First-principles data

We ran HISS on V_Ge near the SiO2/Si0.75Ge0.25(110) interface with Si0.75Ge0.25 coherently strained to Si (4.6 Å into the Si0.75Ge0.25 from interface 2, at a site bonded to 4 Si, Fermi level at the VBM of Si0.75Ge0.25, against Ge) (remark: one site in one model; a nearby site is lower; a lower state of another sort isn't counted; includes a wider rearrangement of the stack; the carrier is trapped on other atoms nearby; its rebonding leaves an atom further out short of a bond; not checked against measurements) and found that its formation energy (charge -1) is 6.36 eV. When WCl on the Si-terminated tetragonal WSi2(112) surface at an initial O coverage of 14.5 atoms/nm² (1.24 nm² cell) is calculated with r2SCAN+rVV10//rev-vdW-DF2 (remark: the same calculation in rev-vdW-DF2 missed its lab check on clean surfaces; the surface itself rearranges; the layer rearranges into a higher form than its reference, and a lower one may exist; the layer has a lower arrangement that the search missed; may include a further rebuilding of the surface), the formation energy (against W(s), HCl(g) and H2(g)) is 0.18 eV and the change in adsorption energy from the clean surface (positive if weaker) is 1.33 eV. We ran rev-vdW-DF2 on CH3CCHCCH2 on η2-CuAl(001) with mixed Al/Cu termination (cell axes ordered b < c < a) (remark: this method missed its lab check) and found that its formation energy (against CH4(g) and H2(g)) is 4.93 eV. We ran rev-vdW-DF2 on SiH3SiH2(ad) on a Mo(110) slab preloaded with 2.3 acac ligands per nm² (1.75 nm² cell, acac: acetylacetonate) (remark: this method missed its lab check on clean surfaces; an adsorbed state may be short-lived; the layer has a lower arrangement that the search missed) and found that its formation energy (against SiH4(g) and H2(g)) is -2.05 eV. We ran HSE on missing oxygen atom in amorphous In-Ga-Zn oxide with In, Ga and Zn in the atomic ratio 1:2:1 (mean over 4 sites with 2 Ga + 1 Zn around the O site, Fermi level at the conduction band minimum, against ½O2) (remark: a learned potential made the glass; not checked against measurements) and found that its formation energy (charge +2) is 4.01 eV. When SiH3SiH2 on the Si-terminated tetragonal MoSi2(112) surface at an initial Cl coverage of 8.1 atoms/nm² (1.24 nm² cell) is calculated with optB88-vdW//rev-vdW-DF2 (remark: the same calculation in rev-vdW-DF2 missed its lab check on clean surfaces; the surface itself rearranges; the layer rearranges into a higher form than its reference, and a lower one may exist; the layer has a lower arrangement that the search missed; may include a further rebuilding of the surface), the formation energy (against SiH4(g) and H2(g)) is 0.27 eV and the change in adsorption energy from the clean surface (positive if weaker) is 1.20 eV. We ran HSE on interstitial H near the interface of amorphous La2O3 on amorphous HfO2 (6.3 Å into the amorphous La2O3 from interface 2, bonded to 1 O at charge +1, bonded to 4 La at charge -1, Fermi level at the VBM of amorphous La2O3, against H2 molecules) (remark: one site in one model; its depth differs with its charge; not checked against measurements) and found that its formation energy (charge -1) is 3.03 eV. We ran r2SCAN+rVV10//rev-vdW-DF2 on Hf(CH3O)(MeCp)2 adsorbed on Si-terminated HfSi(210) (axes b < c < a) (remark: the same calculation in rev-vdW-DF2 missed its lab check) and found that its formation energy (against Hf(s), CH4(g), H2O(g) and H2(g)) is 9.93 eV.